Computed values

DFT-LDA gives monoclinic C₂Cl₃N [P2₁/c] (P = 1.5 GPa) a computed band gap Eg of 4.00 eV.
MN12-SX predicts that Sc2C [P-3m1] has a N(E) within ~0.2 eV of EF of 0.586 states/eV per atom and a mean Fermi speed of 2.761 10⁵ m/s.
HLE17 gives Sr2SnI6 [R-3m] (at 3 GPa) a computed smallest valence-to-conduction band gap at the same k-point of 2.714 eV.
CAM-B3LYP gives orthorhombic SrZrO₃ [Pnma] (+2.4% strain applied along the [100] axis) a computed band gap Eg of 8.51 eV.
HSEsol predicts that monoclinic ZrTi₂GeO₈ [Cm] has a computed band gap Eg of 4.03 eV.
HSE predicts that tetragonal Sc₃Cu₂Zn [P4/mmm] has an incompressibility of 85 GPa.
PET-OMat-S+D3(BJ) (machine-learned potential) predicts that C6Cl2N2S4 [P21/c] (+2.4% biaxial strain in the (001) plane, other dimensions held) has an E(ε) − E(0) of 1.282 meV atom⁻¹ and an average of the two in-plane principal stresses (tension taken as positive) of 0.470 GPa.
HSE gives tetragonal Y₂NbVO₈ [I4̄m2] (+1% (110) biaxial strain, out-of-plane dimension fixed) a mean distance to the closest neighbouring atom of 1.861 Å, a minimum first-shell coordination distance d_min of Nb of 1.835 Å and a distance from niobium to the furthest atom in its first coordination sphere of 1.835 Å.
HSE predicts that tetragonal TiCoNiAl [P4/nmm] (remark: doubtful: it includes the strain energy of another functional's geometry) has an energy difference ΔE with respect to the F4̄3m ordered configuration of 340.6 meV atom⁻¹.
PET-OMat-S (machine-learned potential) gives hexagonal TiPdNiAl [P6̄m2] an incompressibility of 148 GPa.
GGA-PBEsol predicts that tetragonal Fe₂ZnSi [P4/mmm] has an orbital moment of the most magnetic element of 0.033 μB.
HSE gives hexagonal La₃CuPbS₇ [P6₃] a computed smallest valence-to-conduction band gap at the same k-point of 1.840 eV, a Voigt–Reuss–Hill shear modulus of 21.40 GPa, a polycrystalline Young's modulus (Hill) of 55.82 GPa, a c11 of 102.0 GPa, a c12 of 33.40 GPa and a c13 of 44.44 GPa.
GGA-PBEsol predicts that monoclinic Ag₂MnF₆ [C2/m] (remark: doubtful) has a mh* (harmonic average over directions) of 3.841 m_e.
WC predicts that tetragonal WPt₅ [P4/mmm] has a N(E) within ~0.2 eV of EF of 1.217 states/eV per atom.
r²SCAN gives SrAg2GeS2Se2 [P1] (-3% biaxial strain in the (010) plane, other dimensions held) an E(ε) − E(0) of 16.53 meV atom⁻¹ and an average of the two in-plane principal stresses (tension taken as positive) of -3.766 GPa.
PBEsol+DMFT predicts that orthorhombic NiTe₂ [Cmcm] has a maximum long-time d-shell magnetic moment in the paramagnetic phase of 0.104 μB, a maximum instantaneous local moment of a d shell of 1.011 μB and a ratio of the quasiparticle effective mass to the band mass of 1.195.